First-principles data

Calculations on the reaction Hthd → thd* + H* (by O-H scission, opening one of the surface's Si-O bonds; Hthd = 2,2,6,6-tetramethyl-3,5-heptanedione (enol)) on a-SiO2 slab with 4.1 surface OH per nm² (1.45 nm² supercell) with r²SCAN+rVV10 (remark: one patch of a glass that a learned potential made; the slab has a lower form) yield a H–O separation at the saddle point for the bond that forms of 1.01 angstrom, an O–Si separation at the saddle point for the bond that forms of 1.66 angstrom, a d_TS(O–H) of the bond cleaved in the reaction of 1.50 angstrom, a d_TS(O–Si) of the bond cleaved in the reaction of 2.39 angstrom and a lower bound on the imaginary frequency of the transition state of 78 1/cm.

Calculations on the reaction C3H9OSi* + H2O → C3H10OSi + OH* at a full inhibitor layer of chlorotrimethylsilane (bound by SiMe3Cl + H* → SiC3H9* + HCl; 2.5 per nm²) on a-HfO2 slab with 6.7 surface OH per nm² (1.19 nm² supercell) with r²SCAN+rVV10 (remark: one patch of a glass that a learned potential made) yield a H–O separation at the saddle point for the bond that forms of 1.13 angstrom, an O–Hf separation at the saddle point for the bond that forms of 2.08 angstrom, a d_TS(O–H) of the bond cleaved in the reaction of 1.27 angstrom, a d_TS(O–Hf) of the bond cleaved in the reaction of 2.43 angstrom, a lower bound on the imaginary frequency of the transition state of 256 1/cm and a zero-point energy correction to the transition-state energy relative to the separated reactants of 0.01 eV.

With r²SCAN+rVV10, we obtain for the reaction C5HF6O2* + H2O → Hhfac + OH* at a full inhibitor layer of hexafluoroacetylacetone (enol) (bound by Hhfac + NH2* → C5HO2F6* + NH3; 1.7 per nm²) on amorphous Si3N4 with surface densities of 4.3 NH2 and 4.3 NH per nm² (1.16 nm² supercell) (remark: one patch of a glass that a learned potential made; the slab has a lower form) a H–O separation at the saddle point for the bond that forms of 1.50 angstrom, an O–Si separation at the saddle point for the bond that forms of 2.08 angstrom, a d_TS(O–H) of the bond cleaved in the reaction of 1.02 angstrom, a d_TS(O–Si) of the bond cleaved in the reaction of 1.77 angstrom, a lower bound on the imaginary frequency of the transition state of 46 1/cm and a zero-point energy correction to the transition-state energy relative to the separated reactants of 0.11 eV.

With r²SCAN+rVV10, we obtain for the reaction Hthd → thd* + H* (by O-H scission; Hthd = 2,2,6,6-tetramethyl-3,5-heptanedione (enol)) on amorphous Al2O3 with 7.2 OH per nm² (2.22 nm² cell) (remark: one patch of a glass that a learned potential made; the slab has a lower form) a H–O separation at the saddle point for the bond that forms of 1.22 angstrom, an O–Al separation at the saddle point for the bond that forms of 2.02 angstrom, a d_TS(O–H) of the bond cleaved in the reaction of 1.17 angstrom and a lower bound on the imaginary frequency of the transition state of 158 1/cm.

Calculations on the reaction O-H* + Si(nPr)(OMe)3 → O-Si(nPr)(OMe)2* + MeOH (Si(nPr)(OMe)3 = trimethoxy(propyl)silane) on hydroxylated m-ZrO2(-111) surface (4.5 bridging OH/nm²) (1.33 nm² supercell) with r²SCAN+rVV10 yield a H–O separation at the saddle point for the bond that forms of 1.01 angstrom, a Si–O separation at the saddle point for the bond that forms of 1.79 angstrom, a d_TS(O–H) of the bond cleaved in the reaction of 1.53 angstrom, a d_TS(Si–O) of the bond cleaved in the reaction of 2.52 angstrom, a lower bound on the imaginary frequency of the transition state of 83 1/cm and a zero-point energy correction to the transition-state energy relative to the separated reactants of 0.12 eV.